r2SCAN gives V_O near the orthorhombic Hf0.5Zr0.5O2(100)/amorphous SiO2 interface (distance to interface 1 = 0.6 Å, in a-SiO2, nearest neighbors 1 × Hf, 1 × Si) (remark: one site in one model; shallow levels aren't counted; includes a wider rearrangement of the stack) a stable charge with the Fermi level at the VBM of orthorhombic Hf0.5Zr0.5O2 of 2 e and a stable charge with the Fermi level at the CBM of orthorhombic Hf0.5Zr0.5O2 of 0.00 e. r2SCAN predicts that the C(i) defect in diamond-cubic Ge (experimental lattice parameters, charge state 0, Cs symmetry) (remark: the ground state's spin is unsure) has a bond length C-Ge (the shortest at the defect, 64-site cell, one k-point) of 1.838 Å and a net spin moment of 0 μB. RPBE//rev-vdW-DF2 gives Al(CH3CH(CH2)CH3)Cp adsorbed on Al/Rh-terminated RhAl(110) (remark: the same calculation in rev-vdW-DF2 missed its lab check) a formation energy (against Al(s), CH4(g) and H2(g)) of 8.72 eV. HSE06 gives Ba on C's site in 4H-SiC [P63mc] (on the 2b site with 4 Si neighbours at a mean 1.88 Å) (remark: a charge may not be stable) an emission width at 300 K (hole capture at charge +1) of 0.30 eV. r2SCAN gives the 18 non-hydroxyl O atoms (those within 4 Å of the defect) at an O vacancy holding two H (charge +2; as one H on metal and a hydroxyl; the missing O was bonded to 3 In and 1 Zn; nearest metals In at 2.1 Å, In at 2.1 Å, In at 2.6 Å, Zn at 2.7 Å and In at 3.6 Å) in amorphous In-Ga-Zn-O (In:Ga:Zn = 5:1:3) (remark: not checked against measurements; a learned potential made the glass; includes a lasting rearrangement of the glass; without the cell's charged background, about 0.2 eV higher per unit of positive charge) a mean initial-state O 1s binding-energy shift (relative to the same atoms without the defect) of 0.08 eV. PBE0-D3(BJ) on r2SCAN+rVV10 geometries gives the reaction Sc-O + H2O → Sc-OH + H-O of one molecule with one Sc-O bond in glassy Sc2O3 (at one 2.11 Å bond picked for a low transition state and for a low product, with the attacked Sc bonded to 6 O, and the leaving O to 4 Sc at angles of 101°, 104° and 113° to the bond) (remark: a learned potential made the glass; the attacked bond doesn't fully break) a calculated gap of the cell at Γ (at the transition state) of 5.91 eV and a calculated gap of the cell at Γ (in the product) of 6.01 eV. transition-state theory on HSE06-D3(BJ)//r2SCAN+rVV10 predicts that the reaction MoO2Cl2 → MoO2Cl2* (in which the surface's O-Si bond parts) at a full inhibitor layer of butanethiol (bound by BuSH → C4H9S* + H*; 0.7 per nm²) on amorphous SiO2 after drying, with exposed, strained Si and a free OH coverage of 1.4 per nm² (cell footprint 1.45 nm², gas pressure set to 10 Pa) (remark: not checked against measurements; an unconfirmed saddle; one patch of a glass that a learned potential made; the slab has a lower form; with estimated vibrations) has a Arrhenius activation energy of the reaction from the adsorbed state (400 °C) of 0.19 eV, a log10 of the rate constant of the reaction from the adsorbed state in s⁻¹ (400 °C) of 10.4, a log10 of the reverse rate constant in s⁻¹ (400 °C) of 5.3 and a log10 of the forward rate per site in s⁻¹, ignoring the reverse reaction (400 °C) of 3.1. r2SCAN ΔSCF predicts that the F(O)–Si(In) center in c-In2O3 (charge +2, on the In site with 6 O at 2.13 to 2.23 Å, atom: Si with 4 O at 1.67 to 1.70 Å, part of the defect) (remark: such values missed their lab check; the frozen core may make Si's shifts 10 to 20% too large) has a core-level Si 2p binding-energy shift (relative to Si on In's site at charge +1) of -0.08 eV, an initial-state part of the Si 2p shift (relative to Si on In's site at charge +1) of -0.38 eV and a final-state (screening) part of the Si 2p shift (relative to Si on In's site at charge +1) of 0.30 eV. PBEsol predicts that the B step (close-packed, with a triangular microfacet) on the N-ended (111) surface of TiN [Fm-3m] (unreconstructed, one layer high, from the vicinal (332) surface with terraces 13.8 Å wide, lowest-energy edge termination in PBEsol at midway chemical potentials, whose least coordinated atom is N with 3 neighbours, with 0.67 fewer N atoms per period than the crystal and its terraces would have, for the Ti atom with 4 neighbours within 2.53 Å) has an outward displacement from the bulk site (normal to the vicinal surface) of -0.27 Å, a mean change in its bond lengths from the bulk of -6.8 % and a centre of its occupied d states (relative to the Fermi level) of -3.43 eV. r2SCAN+rVV10 gives polar orthorhombic (Pca21) HfO2 with Ti on 6.25% of the cation sites ((111) film at 0% biaxial strain, one quasi-random Hf30Ti2O64 cell, uniform polarization reversal with oxygen crossing the cation planes, through Pbcm) (remark: this method missed its lab check; real films switch at far lower fields) an intrinsic coercive field from the path's steepest slope (forward) of 16.6 MV/cm and an intrinsic coercive field from the path's steepest slope (backward) of 17.1 MV/cm. r2SCAN+rVV10 predicts that a free-standing (011) film of 8 cation layers cut from monoclinic (P21/c) Hf0.5Zr0.5O2 (Hf and Zr in alternate planes, with 4 H2O taken up on each face per 38 Å² cell) (remark: not checked against measurements; some molecules are loosely bound and turn easily; sensitive to the arrangement of H) has a mean bond length in cation layer 7 (counted from the face with the higher vacuum level) of 2.130 Å and a mean bond length in cation layer 8 (counted from the face with the higher vacuum level) of 2.135 Å. HSE06 ΔSCF on r2SCAN+rVV10 geometries predicts that a surface O atom (bonded to 2 H and Al; donating an H bond to O; 0.1 Å below the adsorbate-free surface's top heavy atom) beside reacted MeSO3H (split into CH3O3S (on Al) and H (on O)) on amorphous Al2O3 surface with OH at an areal density of 7.2 nm⁻² (adsorbed at a surface density of 0.90 × 10¹⁴ per cm²) (remark: its lab check passed, but had no case like this; one small patch, and a learned potential made the glass; the surface is metastable, as it has a lower form; other products may be lower) has a core-level O 1s binding energy (from the vacuum level of the adsorbate-free surface, calibrated to one measured line) of 539.98 eV and a core-level O 1s binding-energy shift (relative to the substrate's own line) of 3.99 eV. PBE0-D3(BJ) predicts that the gas-phase reaction Pt(CO)3(NMe3) → Pt(CO)3 + NMe3 (remark: not checked against measurements) has a bond dissociation enthalpy at 298 K of 29.8 kJ/mol and a reaction entropy at 298 K and 1 bar of 152 J/(mol K). r2SCAN+rVV10 predicts that ZrO2:Y,Ta (6.25 and 6.25 cat%, respectively) in the monoclinic P21/c phase (polar-phase (001) in-plane lattice, ε∥ = +2%, this phase in its lowest-energy epitaxial orientation, single quasirandom Zr28Y2Ta2O64 supercell) (remark: not checked against measurements) has an energy relative to the polar Pca21 film of -58.4 meV per formula unit. PBEsol (partly with r2SCAN force constants) + T-matrix and Boltzmann transport gives Be on Al's site in zinc-blende AlAs [F-43m] (charge -1, no free-carrier scattering, 1e20 defects/cm³) (remark: the same calculation in r2SCAN missed its lab check on dopants that give free carriers; the defect's scattering is probably a little low) a mean phonon-defect scattering rate from the force-constant change alone (0.5 THz) of 0.00078 ns⁻¹, a mean phonon-defect scattering rate from the force-constant change alone (1 THz) of 0.021 ns⁻¹, a mean phonon-defect scattering rate from the force-constant change alone (1.5 THz) of 0.19 ns⁻¹, a mean phonon-defect scattering rate from the force-constant change alone (2 THz) of 1.3 ns⁻¹, a mean phonon-defect scattering rate from the force-constant change alone (3 THz) of 16 ns⁻¹ and a mean phonon-defect scattering rate from the force-constant change alone (4 THz) of 6.0 ns⁻¹. PBEsol + Boltzmann transport with a constant mean free path gives Y3Zn11 [Immm] (r2SCAN structure, axes a < b < c) (remark: the same calculation in r2SCAN missed its lab check) an apparent carrier density from the size of the mean Hall coefficient at 295 K of 3.23 ×10²² cm⁻³ and a Hall mobility at 295 K per nm of mean free path of 1.23 cm²/(V s).